Computed values

With DFT (PBEsol), we obtain for TiNiSi (space group F-43m, #216) a density of 5.326 g/cm3, a ⟨d_NN⟩ of 2.389 angstrom, a cell length a of 5.517 angstrom and an average Ti-site bond length (4 nearest neighbors) of 2.389 angstrom.
Calculations on YSc2InN4 (space group I-4m2, #119) with DFT-LDA (remark: doubtful) yield a hole effective mass (harmonic mean over directions) of 0.330 m₀.